Calculated properties

vacuum-separated Hf0.5Zr0.5O2 (101) slab containing 8 cation planes and constructed from the non-centrosymmetric orthorhombic structure (space group Pca2_1), polar c axis, layer-by-layer Hf/Zr ordering, OH⁻ and H⁺ adsorbed on the positive and negative faces respectively, each at 1 per 37 Å² / PBEsol on r2SCAN+rVV10 geometries (remark: not checked against measurements; the bare film is only metastable) / reaction energy ΔE per +/− charge pair deposited on the surfaces of the adsorbate-free slab, with H2O as reactant (negative if downhill) -2.941 eV
a free-standing (110) film of 8 cation layers cut from tetragonal (P42/nmc) HfO2, indexed on a 3.6 × 3.6 × 5.2 Å cell, with 2 × (O replaced by 2 F) on each face per 26 Å² cell / r2SCAN on r2SCAN+rVV10 geometries (remark: not checked against measurements; the bare film is only metastable; it may have no barrier to the lower form; only metastable) / E(products) − E(reactants) per O replaced by 2 F when the clean slab reacts with HF and liberates H2O -2.841 eV
vacuum-separated ZrO2 (010) slab containing 6 cation planes and constructed from the non-centrosymmetric orthorhombic structure (space group Pca2_1), polar axis ∥ c, surface O-to-F exchange (2 F per O) at a coverage of 1 exchanged O per 27 Å² on each face / PBEsol on r2SCAN+rVV10 geometries (remark: not checked against measurements; the bare film is only metastable) / E(products) − E(reactants) per O replaced by 2 F when the clean slab reacts with HF and liberates H2O -2.322 eV